Ba6CuAg (P-31c, #163) was studied in DFT-r2SCAN, where its elastic shear modulus equals 6 GPa and its modulus of elasticity equals 15 GPa.
Within DFT-r2SCAN, AgAl7W12O48 (P1, #1) is found to have an elastic shear modulus of 36 GPa and a modulus of elasticity of 79 GPa.
OsGa15Bi8P8 (C2, #5) was studied in r2SCAN+rVV10, where its elastic shear modulus equals 33 GPa and its modulus of elasticity equals 84 GPa.
ZrTiTe4 (P2/m, #10) was studied in r2SCAN+D4, where its elastic shear modulus equals 18 GPa and its modulus of elasticity equals 44 GPa.
Within DFT-r2SCAN, Mn3Fe2Ge3 (P6_3/mcm, #193) is found to have an elastic shear modulus of 49 GPa and a modulus of elasticity of 127 GPa.
Heusler Co2HfSn was studied in DFT-r2SCAN, where its elastic shear modulus equals 93 GPa and its modulus of elasticity equals 236 GPa.
Y15RuO16(O2)8 (Cm, #8) was studied in DFT-r2SCAN, where its elastic shear modulus equals 54 GPa and its modulus of elasticity equals 146 GPa.
HfZn (Pm-3m) was studied in DFT-r2SCAN, where its elastic shear modulus equals 55 GPa and its modulus of elasticity equals 143 GPa.
Sc3Sb2Se (Immm, #71) was studied in DFT-r2SCAN, where its elastic shear modulus equals 46 GPa and its modulus of elasticity equals 115 GPa.
Within DFT-r2SCAN, HfNi4P2 (P4_2/mnm, #136) is found to have an elastic shear modulus of 86 GPa and a modulus of elasticity of 228 GPa.
Within DFT-r2SCAN, Sr2SnO4 (P4_2/ncm, #138) is found to have an elastic shear modulus of 57 GPa and a modulus of elasticity of 148 GPa.
Within DFT-r2SCAN, Ru16GaSi15 (Fm-3m, #225) is found to have an elastic shear modulus of 106 GPa and a modulus of elasticity of 282 GPa.
ErV2Al20 (Fd-3m) was studied in DFT-r2SCAN, where its elastic shear modulus equals 65 GPa and its modulus of elasticity equals 161 GPa.
Mg2ScSbO6 (R3, #146) was studied in r2SCAN+rVV10, where its elastic shear modulus equals 100 GPa and its modulus of elasticity equals 251 GPa.
NiAuSb2 (P-3m1, #164) was studied in DFT-r2SCAN, where its elastic shear modulus equals 28 GPa and its modulus of elasticity equals 77 GPa.
Within DFT-r2SCAN, Sr2Pt7Ga12 (P-6, #174) is found to have an elastic shear modulus of 41 GPa and a modulus of elasticity of 111 GPa.